At the PET-OMAD-S (machine-learned potential) level, In<sub>3</sub>P<sub>2</sub>N (Cmc2<sub>1</sub>) shows a volume of 21.5 Å³/atom. At the LDA level, LiBiO2 (P-6m2) shows an electron effective mass of 1.71 m_e. According to MACE-MPA-0 (machine-learned potential), Pd2GeSi (Pmn21) (+0.75% biaxial strain in the (001) plane) has a volume of 15.6 Å³/atom. At the PET-MAD-S 1.6 (machine-learned potential) level, GaCuAsBr (I2<sub>1</sub>2<sub>1</sub>2<sub>1</sub>) (remark: without LO-TO splitting) shows a highest zone-center phonon of 308 cm-1. At the PBE level, chalcopyrite MgSiN<sub>2</sub> (at p = 5 GPa) shows a lattice constant a of 4.594 Å, a lattice constant c of 7.959 Å, a density of 3.179 g/cm³, a mean distance to the nearest neighbour of 1.834 Å, a shortest distance from Si to its first shell of neighbours of 1.751 Å and a longest distance from Si to its first shell of neighbours of 1.751 Å. In the lab, MgSiN2 (Pna21) at ambient pressure shows a density of 3140 kg/m³ (ceramic, 300 K). At the RPBE level, Ta<sub>2</sub>S<sub>5</sub> (C2/m) shows a formation energy of -0.74 eV/atom. At the MACE-MPA-0 (machine-learned potential) level, Sn<sub>3</sub>SSe<sub>2</sub> (P-3m1) (at p = 4.5 GPa) (remark: without LO-TO splitting) shows a highest zone-center phonon of 211 cm-1. At the SevenNet-0 (machine-learned potential) level, In5N2Sb3 (I-4m2) (remark: doubtful: it relaxed to a cell whose proportions differ from the given one's by over 8%) shows a bulk modulus of 55 GPa. According to PET-OMAD-S (machine-learned potential), a nanosheet of MoS<sub>2</sub> (uniaxial ΔL/L<sub>0</sub> = -0.8% along the in-plane direction orthogonal to a shortest lattice vector) has an energy relative to the unstrained cell of 0.835 meV/atom and a uniaxial stress, positive in tension of -1.047 N/m. According to PW91, Fe<sub>4</sub>N (Pm-3m) (FM) has a density of states within about 0.2 eV of the Fermi level of 0.874 states/eV per atom, a spin polarisation near the Fermi level of -66.89 % and a largest spin moment on one atom of 2.958 μB. When Fe4N (Pm-3m) is measured, the ordered moment is 2 μB (for Fe, face-centre site next to N, approximate). At the HSE06 level, a nanosheet of Sn<sub>2</sub>SSe (remark: doubtful: the k-points may have missed a band edge, or a crossing of bands) shows an ionization potential of 4.49 eV. According to PBEsol, AlGa<sub>2</sub>N<sub>3</sub> (P6<sub>3</sub>mc) has an energy relative to the P3m1 order with 17% unlike pairs of 1.039 meV/atom. According to GFN1-xTB (tight binding), cubic Si<sub>3</sub>N<sub>4</sub> (ε<sub>biax</sub> = -1.2% in the (001) plane) has a hole mass (harmonic mean over directions) of 0.872 m_e, an energy relative to the unstrained cell of 4.311 meV/atom and a mean in-plane stress, positive in tension of -6.520 GPa. At the PBE level, Zn2Sc2O5 (P63/mmc) (-2.25% biaxial strain in the (11-20) plane) shows an energy relative to the unstrained cell of 8.487 meV/atom and a mean in-plane stress, positive in tension of -4.550 GPa. According to r2SCAN, La2Ti2O7 (Cmc21) (+2.4% shear strain between [010] and [100]) has a calculated band gap of 3.27 eV. In the lab, unstrained La2Ti2O7 (P21) shows an optical gap of 4.0 eV. According to PBEsol, rocksalt PdH (ε<sub>biax</sub> = -0.8% in the (001) plane) has a density of states within about 0.2 eV of the Fermi level of 0.234 states/eV per atom, a mean Fermi velocity of 7.758 10⁵ m/s, an energy relative to the unstrained cell of 0.540 meV/atom and a mean in-plane stress, positive in tension of -1.231 GPa.